First-principles data

* Ag<sub>4</sub>MnO<sub>2</sub> (R-3m): r²SCAN enthalpy of formation -0.82 eV/atom
* potassium permanganate (KMnO4) (R3m, #160), spin polarization neglected: r²SCAN enthalpy of formation -1.55 eV/atom [measured: KMnO4 (Pnma): formation enthalpy -837.2 kJ/mol (298.15 K)]